Simulation summary

Q: What does r²SCAN give for Ga3Nb5 (I4/mcm)?
A: The plasma frequency is 2.71 eV, the rms Fermi velocity is 3.04 ×10⁵ m/s, the resistivity times mean free path is 22.7 ×10⁻¹⁶ Ω m², the lowest plasma frequency is 2.00 eV, the highest plasma frequency is 3.75 eV and the resistivity times mean free path along best axis is 13.8 ×10⁻¹⁶ Ω m².

Q: What does r²SCAN give for ytterbium oxyselenide (P-3m1)?
A: The plasma frequency is 1.67 eV, the rms Fermi velocity is 1.30 ×10⁵ m/s, the resistivity times mean free path is 35.2 ×10⁻¹⁶ Ω m², the lowest plasma frequency is 0.82 eV, the highest plasma frequency is 1.96 eV and the resistivity times mean free path along best axis is 30.0 ×10⁻¹⁶ Ω m².

Q: What does r²SCAN give for As3GaPd4Sr2 (P-4m2)?
A: The plasma frequency is 4.29 eV, the rms Fermi velocity is 4.90 ×10⁵ m/s, the resistivity times mean free path is 13.9 ×10⁻¹⁶ Ω m², the lowest plasma frequency is 3.20 eV, the highest plasma frequency is 4.75 eV and the resistivity times mean free path along best axis is 11.4 ×10⁻¹⁶ Ω m².

Task: estimate the r²SCAN result for Au2In5Ti4 (P2/m).
Answer: plasma frequency 2.02 eV, rms Fermi velocity 2.65 ×10⁵ m/s, resistivity times mean free path 34.5 ×10⁻¹⁶ Ω m², lowest plasma frequency 1.41 eV, highest plasma frequency 2.78 eV and resistivity times mean free path along best axis 19.9 ×10⁻¹⁶ Ω m²

Q: What does r²SCAN give for Ge4La2Pt3Zn (P-4m2)?
A: The plasma frequency is 4.57 eV, the rms Fermi velocity is 6.46 ×10⁵ m/s, the resistivity times mean free path is 16.3 ×10⁻¹⁶ Ω m², the lowest plasma frequency is 2.90 eV, the highest plasma frequency is 5.21 eV and the resistivity times mean free path along best axis is 12.9 ×10⁻¹⁶ Ω m².

Q: What does r²SCAN give for CSiZr3 (Cmcm)?
A: The plasma frequency is 3.78 eV, the rms Fermi velocity is 4.30 ×10⁵ m/s, the resistivity times mean free path is 15.2 ×10⁻¹⁶ Ω m², the lowest plasma frequency is 2.93 eV, the highest plasma frequency is 5.02 eV and the resistivity times mean free path along best axis is 8.97 ×10⁻¹⁶ Ω m².

Task: estimate the r²SCAN result for CuPd3Zn12 (P4/mmm).
Answer: plasma frequency 7.96 eV, rms Fermi velocity 11.4 ×10⁵ m/s, resistivity times mean free path 9.13 ×10⁻¹⁶ Ω m², lowest plasma frequency 7.65 eV, highest plasma frequency 8.11 eV and resistivity times mean free path along best axis 8.74 ×10⁻¹⁶ Ω m²

Task: estimate the r²SCAN result for Al2CrZn (P4/mmm).
Answer: plasma frequency 5.98 eV, rms Fermi velocity 7.72 ×10⁵ m/s, resistivity times mean free path 11.0 ×10⁻¹⁶ Ω m², lowest plasma frequency 5.79 eV, highest plasma frequency 6.34 eV and resistivity times mean free path along best axis 10.2 ×10⁻¹⁶ Ω m²